DFT results

Task: estimate the PBEsol on HSE06 geometries result for Ge on Si's site next to interstitial O in α-quartz SiO2 (space group P3221) (charge -1, spin 1/2, about C1 symmetry, nucleus: O with 1 Si at 1.60 Å and 1 Ge at 1.76 Å, 2.65 Å from the atom with the most spin).
Answer: isotropic ¹⁷O hyperfine coupling a 4.06 MHz, axial ¹⁷O hyperfine coupling b (A∥ = a + 2b) 0.20 MHz, quadrupole coupling eQVzz/h of ¹⁷O -6.30 MHz and net spin on the atom (in its Voronoi cell) -0.003 electrons

Task: estimate the PBEsol on HSE06 geometries result for the complex formed by Al at the Hf position and N at the O position in monoclinic hafnium dioxide (space group P2<sub>1</sub>/c) (charge -1, spin 1/2, on the O site with 3 Hf at a mean 2.08 Å, about C1 symmetry, nucleus: O with 3 Hf at 2.04 to 2.14 Å, 2.81 Å from the atom with the most spin) (remark: this charge is never the stable one).
Answer: isotropic ¹⁷O hyperfine coupling a -10.1 MHz, axial ¹⁷O hyperfine coupling b (A∥ = a + 2b) -6.42 MHz, quadrupole coupling eQVzz/h of ¹⁷O 0.72 MHz and net spin on the atom (in its Voronoi cell) 0.041 electrons

Q: What does HSE06 give for the Ga vacancy in IGZO (space group P2/m) (Ga and Zn ordered in rows, charge -2, spin 1/2, about Cs symmetry, nucleus: O with 2 Ga at 1.91 Å and 1 Zn at 1.99 Å, 2.59 Å from the atom with the most spin, mean of 2 alike) (remark: this charge is never the stable one; a lower, rearranged state exists; the state is in doubt)?
A: The isotropic ¹⁷O hyperfine coupling a is -7.18 MHz, the axial ¹⁷O hyperfine coupling b (A∥ = a + 2b) is -6.95 MHz, the quadrupole coupling eQVzz/h of ¹⁷O is 4.87 MHz, the field-gradient asymmetry η is 0.62, the net spin on the atom (in its Voronoi cell) is 0.035 electrons and the net s spin on the atom (in its PAW sphere) is 0.001 electrons.

Q: What does r2SCAN on HSE06 geometries give for P at the Si position in sinoite (disilicon dinitride oxide) (charge -2, spin 1/2, about C1 symmetry, nucleus: O with 1 Si at 1.62 Å and 1 P at 1.63 Å, 1.63 Å from the atom with the most spin) (remark: this charge is never the stable one; in a test radical the isotropic part was over 25% off the all-electron value)?
A: The isotropic ¹⁷O hyperfine coupling a is -12.9 MHz and the axial ¹⁷O hyperfine coupling b (A∥ = a + 2b) is -9.66 MHz.

Q: What does PBEsol on HSE06 geometries give for N on O's site next to interstitial H in alpha-Al2O3 (space group R-3c) (charge -1, spin 1/2, about C1 symmetry, nucleus: O with 4 Al at 1.85 to 1.94 Å and 1 H at 2.03 Å, 2.03 Å from the atom with the most spin) (remark: this charge is never the stable one)?
A: The isotropic ¹⁷O hyperfine coupling a is -39.0 MHz, the axial ¹⁷O hyperfine coupling b (A∥ = a + 2b) is -9.32 MHz, the quadrupole coupling eQVzz/h of ¹⁷O is 2.00 MHz and the net spin on the atom (in its Voronoi cell) is 0.054 electrons.

Task: estimate the r2SCAN on HSE06 geometries result for La at the Hf position in HZO (space group Pc) (polar orthorhombic phase, Hf and Zr in alternate (001) planes, charge +2, spin 3/2, about C1 symmetry, nucleus: O with 2 Zr at 2.09 to 2.12 Å, 1 O at 2.25 Å and 1 La at 2.43 Å, 4.38 Å from the atom with the most spin) (remark: a lower, rearranged state exists; the defect's images may have set the spin's place; in a test radical the isotropic part was over 25% off the all-electron value).
Answer: isotropic ¹⁷O hyperfine coupling a -24.9 MHz and axial ¹⁷O hyperfine coupling b (A∥ = a + 2b) -21.7 MHz

Q: What does r2SCAN on HSE06 geometries give for the complex formed by an O interstitial and an O interstitial in monoclinic zirconium oxide (space group P2<sub>1</sub>/c) (charge +1, spin 1/2, about C1 symmetry, nucleus: O with 3 Zr at 2.07 to 2.15 Å and 1 O at 2.24 Å, 2.24 Å from the atom with the most spin) (remark: in a test radical the isotropic part was over 25% off the all-electron value)?
A: The isotropic ¹⁷O hyperfine coupling a is -33.8 MHz and the axial ¹⁷O hyperfine coupling b (A∥ = a + 2b) is -28.0 MHz.

Q: What does r2SCAN on HSE06 geometries give for Co at the Zn position in zinc(II) oxide (charge 0, spin 3/2, about C3v symmetry, nucleus: O with 3 Zn at 1.97 Å and 1 Co at 1.99 Å, 1.99 Å from the atom with the most spin, mean of 4 alike) (remark: in a test radical the isotropic part was over 25% off the all-electron value)?
A: The isotropic ¹⁷O hyperfine coupling a is -14.5 MHz and the axial ¹⁷O hyperfine coupling b (A∥ = a + 2b) is -2.62 MHz.